Calculated properties

| formula | symmetry | functional | result |
|---|---|---|---|
| MgZrMn4 | No. 216 | DFT (r2SCAN) | density 6.925 g/cm³; mean distance to the nearest neighbour 2.558 Å; lattice constant a 6.851 Å; mean distance from the Mn site to its 6 nearest neighbours 2.422 Å |
| Cu2Ag | No. 164 | DFT (r2SCAN) | density 9.645 g/cm³; mean distance to the nearest neighbour 2.558 Å; lattice constant a 4.222 Å; lattice constant c 5.240 Å; mean distance from the Ag site to its 14 nearest neighbours 2.774 Å |